DFT results

Formula, Space group, Functional, Remark, V/N [A^3/atom]
MnCa2SeO6, "I4/m, no. 87", r²SCAN, not the ground state, 11.1
Zn3Mg4O7, "I4/mmm, no. 139", r²SCAN, -, 9.5